{"compound": "adsorbed Mn monomer on Cu(110) stretched biaxially by 1.5%", "method": "transition-state theory on RPBE with r2SCAN+rVV10's prefactor", "remark": "not checked against measurements", "single-path hopping rate in the most favourable direction at 25 °C [s⁻¹]": 1.2e+10, "single-path hopping rate in the most favourable direction at 100 °C [s⁻¹]": 3.3e+10}
{"compound": "Si", "system": "Bi_Si-V_Si, charge +1, spin 1, about Cs symmetry, nucleus: Bi with 3 Si at 2.74 to 2.77 Å, part of the defect, 3.31 Å from the atom with the most spin", "method": "DD-PBE0 on HSE06 geometries", "remark": "the ground state is unsure; the isotropic part lacks core polarization", "isotropic hyperfine constant a_iso of bismuth-209 [MHz]": 2856, "b for ²⁰⁹Bi (A∥ = a + 2b) [MHz]": 20.5}
{"compound": "cubic BAs", "system": "C_As-V_B, in its lowest form at each charge", "method": "HSE", "remark": "not checked against measurements", "relaxation volume in charge state -2 with the Fermi level at the valence band maximum [Å^3]": -12.6, "relaxation volume ΔV_rel of the -2 charge state, Fermi energy at the conduction band edge [Å^3]": -10.5, "minimum dE_f/dε over defect orientations for biaxial tensile strain in the (001) plane, q = -2, EF at the VBM [meV/%]": 149, "max. slope of formation energy vs. (001) biaxial tensile strain across orientational variants of the defect, q = -2, EF = VBM [meV/%]": 226, "lowest slope of formation energy vs. tensile strain among defect orientations, uniaxial stress along [110], charge -2, Fermi level at the valence band maximum [meV/%]": 32, "formation energy change per unit tensile strain under [110] uniaxial stress, highest value over orientations, q = -2, EF at the valence band maximum [meV/%]": 189}
{"compound": "polar orthorhombic HfO₂", "space_group": "Pca2₁", "system": "Y_Hf-Hᵢ, charge 0, C1 symmetry, atom: the defect's H, with 1 O and 2 Hf as neighbours", "method": "r²SCAN", "ωE (stiffest axis, all other atoms clamped) [cm-1]": 3488, "Einstein-oscillator wavenumber ν̃_E for one atom vibrating along its second-stiffest axis in an otherwise rigid lattice [cm-1]": 942, "single-atom vibrational frequency in the softest direction with all other atoms frozen [cm-1]": 713}
{"compound": "non-crystalline In–Ga–Zn oxide with [In]:[Ga]:[Zn] = 1:4:1", "system": "O atom (bonded to 2 Ga and 1 Zn at 1.82 to 2.06 Å), defect-free, quenched sample 8", "method": "HSE06 on r2SCAN geometries", "remark": "such values missed their lab check; a learned potential made the glass", "¹⁷O quadrupole coupling C_Q (eQV_zz/h) [MHz]": 6.13}
{"compound": "bare CoSi2(111), ending in a Si-Co-Si trilayer", "system": "surface Co atom (bonded to 7 Si, and to Cl and Mo of the adsorbate; 0.4 Å below the adsorbate-free surface's top heavy atom) beside reacted MoOCl4 (split into Cl2MoO (on Co and Si), Cl (on Si) and Cl (on Co and Si)), coverage 0.91 per nm²", "method": "r2SCAN on r2SCAN+rVV10 geometries", "remark": "other products may be lower", "Bader charge on Co in the ground state [e]": -0.66, "Bader charge of Co with the core hole (hole charge included) [e]": -0.44}
{"compound": "a CuInP2S6-type monolayer of CuInP2Se6", "system": "at +2% biaxial strain, uniform polarization reversal at fixed lattice", "method": "r2SCAN+rVV10", "remark": "not checked against measurements", "polarization switching barrier [meV per 10-atom cell]": 151.33}
{"compound": "rupture of the Ti–N bond of TiF₃-NHTi(OH)₃ (a molecular model of the oxidised surface of titanium nitride) by the OH⁻ anion in water", "system": "3 further explicit waters, etchant at 1 mol/L, hydrolysis", "method": "PBE0-D3(BJ)/SMD//B3LYP-D4", "remark": "this method missed its lab check; no saddle was found, so a constrained structure stands in for it; includes the metal's uptake of water; the metal may hold too few waters; forms with a further bridge, which can be much lower, were left out", "relative Gibbs free energy of the Ti–N cleavage TS at 25 °C (separated reactants = 0) [kJ/mol]": -102.1}
{"compound": "In₂O₃ in the amorphous phase", "system": "In atom (neighbours O at 2.06, 2.08, 2.09, 2.20 and 2.29 Å; nearest metal In at 3.00 Å; 2.47 Å from the defect) at an O vacancy (charge +2; the missing O was bonded to 4 In; nearest metals In at 2.5 Å, In at 2.5 Å, In at 2.5 Å, In at 2.7 Å and In at 3.5 Å)", "method": "HSE06 ΔSCF on r2SCAN geometries", "remark": "not checked against measurements; a learned potential made the glass; without the cell's charged background, about 0.2 eV higher per unit of positive charge", "In 3d XPS binding energy shift vs. the mean over In atoms in the defect-free film [eV]": 0.09}
{"compound": "amorphous In-Ga-Zn oxide (In:Ga:Zn = 4:1:1)", "system": "In atom (with a share of the trapped electrons; neighbours O at 2.19, 2.22, 2.38 and 2.50 Å; nearest metal Ga at 2.70 Å; 1.72 Å from the defect) at an O vacancy holding one H (charge -1; as H on metal; the missing O was bonded to 2 In, 1 Ga and 1 Zn; nearest metals In at 1.7 Å, Ga at 1.8 Å, Zn at 2.3 Å, In at 2.5 Å and Zn at 3.8 Å)", "method": "r2SCAN ΔSCF", "remark": "not checked against measurements; a learned potential made the glass; metals trap two of the electrons, and in HSE06 such forms are almost never as stable as charge +1; without the cell's charged background, about 0.2 eV higher per unit of positive charge", "In 3d XPS binding energy shift vs. the mean over In atoms in the defect-free film [eV]": 0.24}
{"compound": "Al(CH₃)₃* → Al(CH₃)₂* + CH₃* on Rh(100)", "method": "r2SCAN+rVV10//rev-vdW-DF2", "remark": "the same calculation in rev-vdW-DF2 missed its lab check; it probably has a faster way to split", "Ea from the adsorbed reactant [eV]": 0.08, "transition-state energy referenced to the vapor-phase reactant [eV]": -2.78}
{"compound": "alpha-Al₂O₃", "space_group": "R3̄c", "system": "Ge_Al-Y_Al, charge 0, spin 1/2, about C3 symmetry, nucleus: Y with 6 O at 2.07 to 2.27 Å, part of the defect, 2.98 Å from the atom with the most spin", "method": "PBEsol on HSE06 geometries", "remark": "this charge is never the stable one", "site spin magnetisation (Voronoi-cell integration) [electrons]": -0.001}
{"compound": "amorphous Ga-Zn-O with Ga:Zn = 1:1", "system": "O atom (bonded to 2 Ga and 1 Zn at 1.84 to 1.96 Å), defect-free, quenched sample 3", "method": "r²SCAN", "remark": "such values missed their lab check; a learned potential made the glass", "¹⁷O quadrupole coupling C_Q (eQV_zz/h) [MHz]": 4.95, "EFG tensor asymmetry": 0.48}
{"compound": "gas-phase dissociative electron attachment e⁻ + RhCp(vtms) → RhCp⁻ + SiMe3(vinyl)", "system": "vtms: vinyltrimethylsilane", "method": "PBE0-D3(BJ)//ωB97X-D3(BJ)", "remark": "not checked against measurements", "reaction threshold energy from thermochemistry at 0 K [eV]": 1.67}
{"compound": "amorphous In-Ga-O with In:Ga = 1:2", "system": "metal with a share of the trapped electrons at interstitial H (charge -1; with two electrons trapped on metals)", "method": "r2SCAN ΔSCF", "remark": "not checked against measurements; a learned potential made the glass; some sites may ionize in a larger cell; some sites aren't minima in HSE06; most sites include a lasting rearrangement of the glass; most sites are probably less stable than at charge +1", "1σ scatter in ΔEB(In 3d) over 40 sites where the atom is In [eV]": 0.25}
{"compound": "reconstructed amorphous SiO₂ with free OH after addition of HF at 0.7 per nm²", "system": "recoil ejection of F from the surface, kick along the outward normal to the F atom, which has 1 F-Si bond to the surface and is outermost, 1.45 nm² cell at 0 K", "method": "r2SCAN molecular dynamics", "remark": "not checked against measurements; a learned potential made the glass", "threshold energy for recoil ejection [eV]": 8.28, "ratio of threshold recoil energy to frozen-atom removal energy": 1.17}
{"compound": "OsAl", "space_group": "Pm3̄m", "system": "Ru diffusion via vacancies, on Os's site, paired with a vacancy of Os", "method": "PBEsol on r2SCAN geometries", "remark": "not checked against measurements", "solute–vacancy binding energy (positive = attractive) [eV]": 0.03}
{"compound": "extra nickel atom in sp² amorphous BN", "system": "mean over cells' lowest sites", "method": "r2SCAN+rVV10 on r2SCAN geometries", "remark": "not checked against measurements; the glass is a bond-switching model; inside a band", "charge-state transition level (+/2+) referenced to the VBM [eV]": -0.03}
{"compound": "gaseous Fe(CO)4(CNMe)", "system": "name: tetracarbonyl(methyl isocyanide)iron", "method": "G0W0@ωB97X-D3(BJ)//ωB97X-D3(BJ)", "remark": "not checked against measurements", "binding energy of occupied level 13, counted from the highest, with levels of like energy grouped [eV]": 19.3, "binding energy of occupied level 14, counted from the highest, with levels of like energy grouped [eV]": 25.5, "binding energy of occupied level 15, counted from the highest, with levels of like energy grouped [eV]": 30.5, "binding energy of occupied level 16, counted from the highest, with levels of like energy grouped [eV]": 34.2}
{"compound": "rutile SnO₂", "space_group": "P4₂/mnm", "system": "Be_Sn, charge -2, Be relaxed off the site, no free-carrier scattering, averaged over directions", "method": "PBEsol (partly with r2SCAN force constants) + T-matrix and Boltzmann transport", "remark": "the same calculation in r2SCAN missed its lab check on dopants that give free carriers; the defect's scattering is probably a little low", "defect concentration for a 10% reduction in lattice thermal conductivity at 300 K [per cm³]": 1.1e+19, "defect concentration for a 50% reduction in lattice thermal conductivity at 300 K [per cm³]": 1.5e+20}
{"compound": "perovskite SrZrO₃ supercell of 8 formula units with 1 Zr replaced by In and another 1 by Ta", "system": "lowest arrangement found, stress-free, space group P-1, pseudocubic axes a ≤ b ≤ c, single domain at 0 K and fixed strain", "method": "GGA-PBEsol", "remark": "the same calculation in r2SCAN+rVV10 missed its lab check", "smallest principal static dielectric constant εs,min": 32.6, "principal static dielectric constant ε2 (ε1 ≤ ε2 ≤ ε3)": 38.4, "highest principal value of the static permittivity tensor": 41.5}
{"compound": "a shorted capacitor of wurtzite Ga0.67Sc0.33N (0001) between W-ended WN(0001) electrodes", "system": "8 cation planes thick, ordered alloy with zigzag chains of the rarer cation, NiAs-type WN strained to fit the film, single domain", "method": "LDA on r2SCAN+rVV10 geometries", "remark": "the same calculation in HSE06 missed its lab check; an interface reacted", "EC − EF at the interface that the polarisation points away from [eV]": 0.93, "EC − EF at the interface that the polarisation points towards [eV]": 0.91, "EF − EV at the interface that the polarisation points away from [eV]": 2.13, "hole barrier Φh at the interface with positive bound polarization charge [eV]": 2.15}
{"compound": "non-crystalline In–Ga–Zn oxide with [In]:[Ga]:[Zn] = 4:2:3", "system": "In atom (bonded to 5 O; to 6 O without the defect; 2.58 Å from the defect) at an O vacancy (charge +2; the missing O was bonded to 4 In; nearest metals In at 2.3 Å, In at 2.5 Å, In at 2.6 Å, Zn at 3.2 Å and In at 3.4 Å)", "method": "HSE06 on r2SCAN geometries", "remark": "such values missed their lab check, which had only other elements; a learned potential made the glass", "¹¹⁵In quadrupolar coupling constant C_Q [MHz]": 282}
{"compound": "the reaction MoCp2Cl2* → MoCpCl2* + (Cp)* on Mo(110) precovered with 11.4 H per nm²", "system": "1.75 nm² cell", "method": "r2SCAN+rVV10//rev-vdW-DF2", "remark": "the same calculation in rev-vdW-DF2 missed its lab check on clean surfaces' barriers; an adsorbed state may be short-lived; DFT didn't follow the whole path", "Ea from the adsorbed reactant [eV]": 1.38}
{"compound": "the aqueous cleavage of the Si-Si bond of Si(OH)3-SiH2PH2 (a cluster model of phosphorus-doped silicon) by HF2⁻", "system": "3 further explicit waters, etchant at 1 mol/L, associative path", "method": "DLPNO-CCSD(T)/CBS//B3LYP-D4 plus ωB97M-V/SMD solvation", "remark": "this method missed its lab check", "Gibbs energy change ΔG for forming the prereaction complex from the separated reactants at 25 °C [kJ/mol]": 11.0, "G_rel of the Si–F bond-forming, H-transfer transition state TS1 (25 °C, zero at separated reactants) [kJ/mol]": 56.7, "ΔG(INT1, adduct) at 25 °C relative to separated reactants [kJ/mol]": 38.7, "free energy of the second transition state (Si–Si bond breaking) with respect to the isolated reactants at 25 °C [kJ/mol]": 59.9, "relative free energy of the bond-cleaved second intermediate bearing a new group on its center (25 °C, sum of isolated reactants set to zero) [kJ/mol]": 37.3, "G_rel of the product complex (25 °C, reference: infinitely separated reactants) [kJ/mol]": -107.0}
{"compound": "ZnO", "system": "Cu_Zn, net spin 2 μB at charge +1 and 1 μB at charge 0", "method": "HSE06 + one-dimensional multiphonon theory", "remark": "the carrier changes its orbital on the way; such values missed their lab check badly, and real capture can be far faster", "direct multiphonon hole capture cross-section at 300 K, charge state 0 [cm²]": 9.4e-16, "direct multiphonon hole capture cross-section at 150 K, charge state 0 [cm²]": 4.5e-16, "direct multiphonon hole capture cross-section at 450 K, charge state 0 [cm²]": 1.4e-15, "hole capture coefficient Cp at 300 K by direct multiphonon capture, initial charge state 0 [cm³/s]": 8.4e-09, "Ea(σp) near 300 K, q = 0 before capture [eV]": 0.03}
{"compound": "Ga-terminated GaSb(001)/Al₂O₃ heterostructure", "system": "Ga atom (bonded to 1 H at 1.74 Å, 2 O at 1.88 to 1.97 Å and 1 Sb at 2.54 Å; 0.8 Å into the GaSb from the interface) in a stack", "method": "r2SCAN ΔSCF on HSE06 geometries", "remark": "atoms' shifts narrowly missed their lab check; one small model of the interface", "Ga 2p binding energy shift relative to the average inside the GaSb layer [eV]": 0.20}
{"compound": "cleavage of the Si(OH)₂-Si backbond by NH₂O⁻ in water on an edge of the H-capped Si10 cage model of Si(100)", "system": "3 further explicit waters, etchant at 1 mol/L, associative path", "method": "ωB97M-V/SMD//B3LYP-D4", "remark": "this method missed its lab check", "ΔE_elec of the reactant complex vs. separated reactants [kJ/mol]": -99.9, "electronic energy change from the separated reactants to the first transition state (forming the Si-O bond) [kJ/mol]": -61.5, "electronic energy ΔE of the first intermediate (an adduct) with the separated reactants as zero [kJ/mol]": -92.9, "relative electronic energy of TS2 (Si–Si scission, separated reactants = 0) [kJ/mol]": -87.9, "electronic energy ΔE of intermediate 2 (after bond scission, with a new group bound to the centre) referenced to the free reactants [kJ/mol]": -110.2, "electronic energy of TS3 (H transfer) relative to the separated reactants [kJ/mol]": -74.8}
{"compound": "HfZrO4", "space_group": "P-1", "system": "Pd on Zr's site, an ordered alloy", "method": "r2SCAN with HSE06 band edges", "remark": "less sure for a partly filled d or f shell; a charge may not be stable; the host's gap may be too narrow", "charge-state transition level (-/0) referenced to the VBM [eV]": 2.46, "charge-state transition level (-/0) under the CBM [eV]": 2.92, "charge-state transition level (2-/-) referenced to the VBM [eV]": 2.53, "charge-state transition level (2-/-) under the CBM [eV]": 2.85}
{"compound": "amorphous In-Zn oxide (In:Zn = 2:1)", "system": "In atom (bonded to 5 O at 2.06 to 2.34 Å), defect-free, quenched sample 3", "method": "HSE06 on r2SCAN geometries", "remark": "such values missed their lab check, which had only other elements; a learned potential made the glass", "¹¹⁵In quadrupolar coupling constant C_Q [MHz]": -253}
{"compound": "gaseous SnMe(vinyl)", "system": "name: methyl(vinyl)tin", "method": "G0W0@ωB97X-D3(BJ)//ωB97X-D3(BJ)", "binding energy of occupied level 1, counted from the highest, with levels of like energy grouped [eV]": 8.2}
{"compound": "P_Si–H complex near the interface between SiO₂ and the polar faces of 4H-SiC", "system": "0.8 Å into the 4H-SiC from interface 1, the Si face, (0001), of 4H-SiC against SiO2", "method": "HSE", "remark": "one site in one model; its depth differs with its charge; not checked against measurements", "Eb(H) at constant q = 0 (vs. free H atom, Eb > 0 means bound) [eV]": 2.94, "binding energy relative to an isolated H atom with the Fermi level at the conduction band minimum of 4H-SiC (positive = bound) [eV]": 2.26}